Calculated properties

Crystal & System & Functional & Remark & Result \\
\hline
NH2 adsorbed on Ru(0001) precovered with 1.9 chd per nm² & 1.59 nm² cell, chd: 1,3-cyclohexadiene & rev-vdW-DF2 & - & net QTAIM charge on the adsorbate -0.37 e; work function change upon adsorption, ΔΦ 0.03 eV; top harmonic vibrational frequency of the adsorbed species 3392 cm⁻¹ \\
benzene adsorbed on amorphous SiO2 with 2.1 OSiMe3 and 2.1 OH per nm² & intact molecule, surface coverage 0.69 nm^-2 & r2SCAN+rVV10 & one small patch, and a learned potential made the glass; the surface is metastable, as it has a lower form & net atoms-in-molecules (Bader) charge on the adsorbate 0.02 e; vacuum level shift ΔE_vac due to adsorption -0.24 eV \\
SiH3 adsorbed on Mo(110) precovered with 10.7 O per nm² & 1.12 nm² cell & rev-vdW-DF2 & the layer rearranges into a higher form than its reference, and a lower one may exist; an adsorbed state may be short-lived; the layer has a lower arrangement that the search missed & net QTAIM charge on the adsorbate -0.42 e; work function change upon adsorption, ΔΦ -0.10 eV; top harmonic vibrational frequency of the adsorbed species 2151 cm⁻¹ \\
atomic Cl on the mono-F Si(100) 2×1 dimer surface & coverage of 0.85 × 10¹⁴ cm⁻² & r2SCAN+rVV10 & a bond of the surface opens; some Bader basins are ill defined & net atoms-in-molecules (Bader) charge on the adsorbate -0.74 e \\
CH3CHCHC/Ir(211) & - & rev-vdW-DF2 & - & net QTAIM charge on the adsorbate -0.37 e; change in work function due to adsorption of one adsorbate per 1.09 nm² -0.52 eV; top harmonic vibrational frequency of the adsorbed species 3020 cm⁻¹ \\
cyclic C(CHCH)CCHCHCH adsorbed on the Rh(211) surface & - & rev-vdW-DF2 & - & net QTAIM charge on the adsorbate -0.63 e; change in work function due to adsorption of one adsorbate per 1.07 nm² -0.64 eV; top harmonic vibrational frequency of the adsorbed species 3077 cm⁻¹ \\